Computed values

Within DFT-PBEsol, Ir3La (R-3m, rhombohedral) (ε_biax = -0.8% in the (0001) plane) is found to have an out-of-plane strain normal to (0001) of 0.593 %.
face-centered cubic Pt was studied in WC, where its electronic density of states near the Fermi level (within about 0.2 eV) equals 1.770 states/eV per atom and its Fermi velocity averaged over the Fermi surface equals 4.327 10⁵ m/s.
AgO2 (Cmcm, orthorhombic) was studied in vdW-DF, where its formation energy equals 0.26 eV per atom.
Within DFT (r2SCAN), Nb2TaN3 (P2/m, monoclinic) is found to have a volume of 10.7 Å^3/atom.
Within PET-MAD-S 1.6 (machine-learned potential), KNaI2 (R-3m) is found to have a lowest zone-center optical phonon frequency (negative if imaginary) of 53.98 cm-1.
Within PET-OMAD-S (machine-learned potential), Y6ScGaN8 (P2/m) (-1.2% biaxial strain in the (001) plane) is found to have an E_strain of 4.494 meV per atom and an average of the two in-plane principal stresses (tension taken as positive) of -4.576 GPa.
ReWS2Se2 (P-6m2, hexagonal) (ε_biax = -0.8% in the (11-20) plane) was studied in PBE+D3(BJ), where its out-of-plane strain normal to (11-20) equals 0.186 %.
ordered In0.5Al0.5N (R3m, rhombohedral) (pressurized to 8 GPa) was studied in DFT-PBE, where its volume equals 12.6 Å^3/atom.